First-principles data

PBEsol predicts that Na3TiF7 [R3m] has a bulk modulus of 39 GPa.